| crystal | symmetry | system | method | remark | result |
|---|---|---|---|---|---|
| pristine (101̄0) facet of hexagonal wurtzite ZnO | - | etch step *Zn + *OH + HF(g) → *Zn-F + H2O(g) (HF turning OH into H2O; once the site has reacted with 1 HF), A_cell = 1.34 nm² | rev-vdW-DF2//r²SCAN+rVV10 | not checked against measurements | E_rxn (non-interacting products minus non-interacting reactants) -0.08 eV |
| IGZO | P2/m, #10 | Ga-site Rh (RhGa), Ga and Zn ordered in rows, charge +2, atom: Zn with 5 O at 1.95 to 2.27 Å, 3.4 Å from the defect | PBEsol ΔSCF on r²SCAN geometries | such values missed their lab check, which had only other elements; less sure, as charge may have moved towards the hole | ΔE_B(Zn 2p) relative to the perfect crystal 0.82 eV |
| Al(C₂H₅)₃I* → Al(C₂H₅)₃* + I* step on the Al-terminated γ-TiAl(110) slab | - | - | optB88-vdW//rev-vdW-DF2 | the same calculation in rev-vdW-DF2 missed its lab check; only an estimate, as no saddle converged; further bonds break past the saddle | activation energy from the adsorbed reactant 0.33 eV |
| amorphous In₂O₃ | - | In atom (bonded to 5 O at 2.08 to 2.21 Å) (the highest in coupling of 3 such), pristine, quenched model 1 | HSE06 on r²SCAN geometries | such values missed their lab check, which had only other elements; a learned potential made the glass | nuclear quadrupole interaction constant C_Q(¹¹⁵In) 192 MHz |
| amorphous In-Ga-Zn oxide (In:Ga:Zn = 1:1:4) | - | Zn atom (bonded to 4 O; 3.97 Å from the defect) at interstitial H (charge -1; as a hydroxyl; nearest metals In at 2.5 Å, Zn at 2.7 Å, Zn at 2.7 Å, Zn at 2.7 Å and Zn at 2.7 Å) | DFT-r2SCAN | such values missed their lab check; a learned potential made the glass; metals trap two of the electrons, and in HSE06 such forms are almost never as stable as charge +1; includes a lasting rearrangement of the glass | ⁶⁷Zn NMR quadrupolar coupling parameter C_Q -22.9 MHz; asymmetry parameter η of the electric field gradient tensor 0.59 |
| dissociative ionization of gaseous SiF₂BrI into SiF₂Br + I⁺ + 2 e⁻ by electron impact | - | - | CCSD(T)//ωB97X-D3(BJ) | not checked against measurements | thermodynamic threshold (T = 0 K) 13.48 eV |
| dissociative ionization of gaseous Mo(O)HCl into MoHCl + O⁺ + 2 e⁻ by electron impact | - | - | B2GP-PLYP-D3(BJ)//ωB97X-D3(BJ) | not checked against measurements | thermodynamic threshold (T = 0 K) 20.53 eV |
| the reaction BN* → B* + N* on Si-terminated PtSi(011) (axes b < a < c) | - | - | harmonic transition-state theory on optB88-vdW//rev-vdW-DF2 | the same calculation in rev-vdW-DF2 missed its lab check on barriers; the surface itself rearranges; a lower minimum than the products' lies just after the saddle; the barrier may be far too high, as the path may not begin at the reactant's lowest pose | log10 of the reverse rate coefficient in s⁻¹ per surface site at 300 °C, for unit coverages of the reacting species 10.3 |
| clean W(110) | - | HfCl4 adsorbed on a full inhibitor layer of ethanol (bound by EtOH → C2H5O* + ½ H2; 6.7 per nm²), 1.48 nm² surface unit cell, gas-phase pressure of 10 Pa | transition-state theory on optB88-vdW//r²SCAN+rVV10 | not checked against measurements; with estimated vibrations | log10(θ) at adsorption-desorption equilibrium for the intact molecule, 250 °C, reactions ignored -8.2 |
| lone lithium atom on a free-standing one-layer 1T-HfS₂ membrane with one missing S atom in the top face | - | - | rev-vdW-DF2 on r²SCAN+rVV10 geometries | the same calculation in r2SCAN+rVV10 missed its lab check; a site away from the opening is lower | binding energy at the most stable site, relative to the free atom (positive = bound) 2.58 eV; energy relative to an adatom on the pristine sheet at its deepest site 0.25 eV |
| wurtzite aluminum nitride | - | Al-site As (AsAl), net charge -2 e | DFT-r2SCAN | such values missed their lab check | initial-state N 1s core-level binding energy shift relative to the pristine crystal for an atom 4.9 Å from the defect center -1.16 eV |
| c-silicon | - | vacancy-assisted diffusion of substitutional Al on Si sites, path: the lowest for long-range travel, charge 0 | DFT-r2SCAN | - | migration energy 1.55 eV |
| a free-standing (210) film of 12 cation layers cut from antipolar orthorhombic (Pbca) Hf0.5Zr0.5O2 | - | indexed on a 10.0 × 5.2 × 5.1 Å cell, Hf and Zr in alternate planes, bare | one-shot HSE06 on r²SCAN+rVV10 orbitals and geometries | not checked against measurements; the k-mesh can miss a band edge | electron affinity χ referenced to the bulk CBM on the side with the higher vacuum level 1.39 eV; electron affinity measured from the bulk E_C to the lower of the two surface vacuum levels 1.20 eV |
| beta-Si3N4 | P63/m | Sb on N's site, charge -2, on the N site with 3 Si at 1.73 to 1.74 Å, atom: N with 2 Si at 1.65 to 1.66 Å, 2.7 Å from the defect | DFT-r2SCAN | - | ground-state partial charge on nitrogen from Bader analysis -2.20 e; shift in the QTAIM atomic charge of N from its value in the defect-free crystal 0.11 e |
| clean Ru(0001) | - | surface Ru atom (bonded to 9 Ru, and to Si of the adsorbate; level with the adsorbate-free surface's top heavy atom; one of 3 alike) beside reacted SiBr4 (split into BrSi (on Ru) and 3 × Br (on Ru)), at a coverage of 0.99/nm² | r²SCAN ΔSCF on r²SCAN+rVV10 geometries | its lab check passed, but had no case like this; other products may be lower | Ru 3d5/2 XPS peak position on a Fermi-referenced binding-energy scale calibrated with one measured line 279.61 eV; Ru 3d5/2 BE shift from the substrate signal -0.38 eV; initial-state part of BE(Ru 3d5/2) − BE(substrate Ru 3d5/2) -0.37 eV; final-state relaxation term in BE(Ru 3d5/2) − BE(substrate Ru 3d5/2) -0.01 eV |
| Cu2O(100) with 5.6 bridging OH per nm² (a model of copper's native oxide) | - | reaction RuCp2 → C10H9Ru* + H* (by C-H scission; RuCp2 = bis(cyclopentadienyl)ruthenium), 1.43 nm² cell | optB88-vdW//r²SCAN+rVV10 | r2SCAN+rVV10 missed its lab check on barriers; a higher saddle may lie on the way | activation barrier from the adsorbed state 1.68 eV; apparent activation energy relative to the separated reactants 0.82 eV |
| gas-phase atomization of IrCl to Ir + Cl | - | - | CCSD(T)//ωB97X-D3(BJ) | not checked against measurements | 0 K bond dissociation energy 3.45 eV |
| clean C54-TiSi₂(001) slab | - | O atom (bonded to Si and Ti of the surface) of reacted O2 (split into 2 × O (on Si and Ti)), at a coverage of 0.64/nm² | r²SCAN on r²SCAN+rVV10 geometries | the thin slab distorts; the surface is metastable, as it has a lower form; other products may be lower | Bader effective charge of oxygen in the ground state -1.39 e; Bader charge on O in the core-hole state, including the charge of the hole -0.87 e; number of electrons gained by the adsorbate on core-hole formation from Bader analysis, which overestimates the charge transfer 0.50 |
| a-HfO₂ surface covered with fluorine at 6.7 atoms/nm² | - | reaction SiMe3(NMe2) → SiMe3* + NMe2* (SiMe3(NMe2) = (dimethylamino)trimethylsilane), in-plane cell area 1.19 nm² | r²SCAN+rVV10 | one patch of a glass that a learned potential made; the slab has a lower form | d_Si-F (new bond, product state) 1.67 angstrom; d_N-Hf (new bond, product state) 2.19 angstrom |
| gallium nitride | P6₃mc, #186 | ordered alloy with Sc substituting for 1 of 2 Ga atoms, WZ, GaScN₂ cell, P3m1, net charge 0, full Sc (0001) planes, pure shear on the (101̄0)[1̄21̄0] slip system, other σ_ij relaxed | DFT-r2SCAN | - | τ_true at shear strain γ = 1.4% 1.02 GPa; τ_true at shear strain γ = 3.5% 2.52 GPa; τ_true at shear strain γ = 7% 4.78 GPa; τ_true at shear strain γ = 10.5% 6.57 GPa; τ_true at shear strain γ = 14% 7.79 GPa; τ_true at shear strain γ = 17.5% 8.26 GPa |
| thermal ALD recipe for IrSi on silicon-terminated IrSi(011) (axis convention b < a < c) with Ir(N,N'-dimethylacetamidinate)(CO)₂ dosed before SiH₃Cl | - | doses: 10 Pa for 2 s then 100 Pa for 10 s, with 5 s purges, Me-amd: N,N'-dimethylacetamidinate | a mean-field microkinetic model on rev-vdW-DF2 (worse than guessing on published processes) | this model missed its lab check; growth from the precursor alone may be false; the precursor already loosens a ligand as it lands; the model has no sink for the precursor's carbon, so any that stays limits growth; some by-products' volatility is assumed; by-products leave only because the model's crowding weakens their binding; unlimited, CVD-like growth from an endless supply of gas, with solid C favoured | net areal density of Ir atoms added per cycle at 300 °C 110 atoms/nm²; net areal density of Si atoms added per cycle at 300 °C 150 atoms/nm²; net areal density of Ir atoms added per cycle at 400 °C 3200 atoms/nm²; net areal density of Si atoms added per cycle at 400 °C 2300 atoms/nm² |
| reaction MoO₂I₂* + Zn* → MoO₂I* + ZnI* on the Mo(110) surface | - | - | optB88-vdW//rev-vdW-DF2 | this method puts whole depositions too far uphill; a bond is so stretched that an adsorbate may be little more than its pieces | reaction energy relative to isolated adsorbed species, without coadsorbate interactions -0.12 eV |
| aqueous Si-N bond scission in Si(NH₂)₂F-NHSiH₃ (a cluster representing silicon nitride) by HF in the presence of H₃O⁺ | - | extra explicit H2O: 3, etchant: 1 mol/L, preassociated, mechanism: associative | DLPNO-CCSD(T)/CBS//B3LYP-D4 plus ωB97M-V/SMD solvation | this method missed its lab check; probably overstates the barrier, as another protonated group would leave first; ωB97M-V's Si-N barriers are far below those from measured etch rates | Gibbs free energy of activation ΔG‡ at 25 °C for the greatest climb from the reactants or any previously reached minimum 30.2 kJ/mol; log10 of the per-bond transition state theory rate in s⁻¹ at 25 °C with 1 M preformed etchant complex 7.5 |
| the gas-phase dissociative ionization e⁻ + Bi(SiH3)2 → Bi(SiH3) + SiH3⁺ + 2 e⁻ | - | - | r²SCAN-D4//ωB97X-D3(BJ) | not checked against measurements | thermodynamic threshold (T = 0 K) 10.20 eV |
| W at the Σ11 (113)[11̄0] symmetric tilt grain boundary in fcc Cu | - | on Cu sites, solute coverage 3.14 atoms/nm² | DFT-r2SCAN | - | shortest W-Cu contact 2.55 angstrom; net Bader charge of the W solute atom 0.58 e; grain boundary expansion relative to the clean boundary, measured along the boundary normal 0.09 angstrom |
| wurtzite Al0.83Sc0.17N with Lu on 4.17% of the cation sites | - | stress-free, one quasi-random Al38Sc8Lu2N48 cell, uniform polarization reversal through the layered hexagonal structure | DFT (LDA) | the same calculation in r2SCAN+rVV10 missed its lab check; real films switch at far lower fields | E_c (intrinsic, max. path slope, forward) 16.6 MV/cm; intrinsic E_c from the steepest slope of the path (backward) 16.5 MV/cm |
| gas-phase reaction GeCl3(NEt2) → GeHCl3 + EtN=CHMe | - | - | CCSD(T)//PBE0-D3(BJ) | not checked against measurements | enthalpy of activation, ΔH‡, at T = 298 K for one step 280.4 kJ/mol |
| V_O defect in the interface region of Al₂O₃ on Al₀.₂₅Ga₀.₇₅N(0001) | - | 3.9 Å inside the a-Al₂O₃ layer, measured from interface 2 with the N-face (0001̄) of Al₀.₂₅Ga₀.₇₅N, site bonded to 4 Al atoms | DFT-HSE06 | one site in one model; one charge is only metastable; the glass itself may hold the carrier; a lower structure may be missing; this method missed its lab check | +2/0 trap level above the valence band edge of amorphous Al₂O₃ 4.62 eV; (+2/0) charge transition level below the CBM of amorphous Al₂O₃ 0.82 eV |
| gas-phase adduct of ZrCl₄ with HCOOH preceding protonolysis to Zr(HCOO)Cl₃ and HCl | - | total electron spin 0 | ωB97M-V//ωB97X-D3(BJ) | not checked against measurements | relative enthalpy ΔH at 298 K (isolated reactants taken as zero) -74.2 kJ/mol |
| gaseous HfF2Cl2 | - | - | PBE0-D3(BJ) | - | magnitude of the dipole moment 0.11 D; energy of the highest-lying occupied molecular orbital -9.83 eV; calculated ΔE_HOMO-LUMO 8.23 eV; ZPVE 16.8 kJ/mol; S°(298 K) 364 J/(mol K); strongest IR band position (harmonic) 394 1/cm |
| brookite-phase TiO₂ with 2 of the Ti sites in 8 formula units occupied by Sn | - | single quasirandom atomic arrangement, relaxed to σ_ij = 0 | r²SCAN+rVV10 | this method missed its lab check; these methods wrongly put other TiO2 phases below rutile; the brookite cell's phonons weren't tested | energy relative to rutile 26.4 meV per formula unit |
| hydrogenated amorphous silicon carbonitride (SiCN:H) with 39% H (modelled as Si36N22C28H54) | - | one H2O molecule | transition-state theory on PBE0-D3(BJ) on r²SCAN+rVV10 geometries | not checked against measurements; the glass is a bond-switching model; for the intact gas, which may also react with the glass; uncertain by an order of magnitude or more; a real film may be far more permeable | common logarithm of the infinite-dilution permeability in mol m⁻¹ s⁻¹ Pa⁻¹ at T = 200 °C (median of 5 supercells) -15.9; common logarithm of the infinite-dilution permeability in mol m⁻¹ s⁻¹ Pa⁻¹ at T = 400 °C (median of 5 supercells) -15.6 |